Computed values

r²SCAN run on trigonal Zr₃ScC₂S₂ (P3m1) (remark: metallic, and in good metals electrons carry most of the heat) finished: B/G ratio = 1.38, speed of longitudinal sound waves = 7.64 km/s, shear sound velocity = 4.64 km/s, Debye-averaged speed of sound = 5.13 km/s, Debye temperature = 613 K, glass limit of κ_lat = 1.5 W/m·K
r²SCAN run on orthorhombic Rh₂Mg₂Ge (Immm) finished: unscreened intraband plasma energy = 5.84 eV, minimum unscreened plasma energy over polarizations = 4.54 eV, lowest plasmon excitation energy = 17.07 eV, quasi-static Q_LSPR (−ε1/ε2) at 633 nm = 0.19, opaque-surface solar absorptance α_sol = 42 %, visible light transmittance of a 10 nm film = 40 %